At the PBE+D3(BJ) level, Sn2SSe3 (P-3m1) (P-3m1 order with 12% unlike pairs) shows an enthalpy of formation of -0.40 eV per atom.
According to LDA (VWN), a freestanding sheet of Fe2PCl (+0.5% uniaxial strain along a shortest lattice vector) (remark: doubtful: the cells may differ in a second way, such as a distortion that only some of them made, so their differences needn't come from the stated change) has a D(E) averaged from about 0.2 eV below to about 0.2 eV above E_F of 0.767 states/eV per atom, a DOS spin polarization near E_F of -14.19 % and a maximum spin magnetic moment on a single atom of 2.022 μB.